{"formula": "single silicon vacancy near the boundary between SiO2 and (001) Si0.75Ge0.25 epitaxially strained to Si", "case": "4.8 Å from interface 2 on the Si0.75Ge0.25 side, at a site with 1 Ge and 3 Si nearest neighbours", "xc": "HSE06", "remark": "one site in one model; shallow levels aren't counted; a nearby site is lower; a lower state of another sort isn't counted; includes a wider rearrangement of the stack", "stable charge state at the VBM of Si0.75Ge0.25 [e]": 0.00, "lowest-energy charge state with the Fermi level at the Si0.75Ge0.25 CBM [e]": -2}
{"formula": "Si vacancy with added 2 H near the interface of HfO2/SiO2 on Si0.75Ge0.25(001) strained to Si", "case": "3.1 Å below interface 1 on the Si0.75Ge0.25 side, top SiO2/Si0.75Ge0.25(001) interface", "xc": "r²SCAN", "remark": "one site in one model; shallow levels aren't counted", "stable charge state at the VBM of Si0.75Ge0.25 [e]": 0.00, "lowest-energy charge state with the Fermi level at the Si0.75Ge0.25 CBM [e]": -1}